Calculated properties

With r2SCAN, we obtain for (NH₄)₂C₂O₄·H₂O (space group P2₁2₁2, no. 18) a theoretical density of 1.54 g/cm3, an E_hull (compound itself excluded from the hull) of 27 meV/atom and an energy of cohesion of 4.12 eV atom⁻¹. With MS2, we obtain for Ir5Si3 (space group R-3m) a theoretical density of 15.33 g/cm3 and an electronic DOS g(E_F) of 0.36 per eV per atom. With r2SCAN, we obtain for Ag₁₂RuO₄(PO₄)₃ (space group F222, no. 22) a theoretical density of 6.52 g/cm3 and an energy of cohesion of 4.01 eV atom⁻¹. With r2SCAN, we obtain for Sn₉Sb₆OSe₂ (space group P31m, no. 157) a theoretical density of 5.69 g/cm3, an E_hull (compound itself excluded from the hull) of 131 meV/atom and an energy of cohesion of 3.06 eV atom⁻¹.